First-principles data

[rev-vdW-DF2] CH3N/W(110): smallest bond length between N of the adsorbate and W of the surface = 2.10 Å, carbon–hydrogen bond length in the adsorbate = 1.10 Å, carbon–nitrogen bond length in the adsorbate = 1.47 Å